YPO4·2H2O in C2/c, no. 15 by r²SCAN+rVV10 -> energy of exfoliation 50.3 meV Å⁻², exfoliation energy 64 meV per atom, exfoliation energy of the unrelaxed monolayer 68.3 meV Å⁻², ionization potential of the 2D sheet 6.85 eV, monolayer electron affinity 1.15 eV
NiPdSe4 in P2/m, no. 10 by r²SCAN+rVV10 -> energy of exfoliation 29.7 meV Å⁻², exfoliation energy 115 meV per atom, ionization potential of the 2D sheet 5.41 eV, monolayer electron affinity 5.05 eV
Mo3SCl7 in P3m1, no. 156 by r²SCAN+U+rVV10 -> energy of exfoliation 13.7 meV Å⁻², exfoliation energy 56 meV per atom, vacuum level shift ΔE_vac across the layer 0.32 eV, net moment μ_net of the free-standing layer 3 μB per formula unit
Tl3Br7F in Cm, no. 8 by r²SCAN+rVV10 -> energy of exfoliation 11.1 meV Å⁻², exfoliation energy 55 meV per atom, exfoliation energy from a more stable stacking 11.5 meV Å⁻², monolayer DOS at E_F 0.26 per eV per atom, vacuum level shift ΔE_vac across the layer 0.10 eV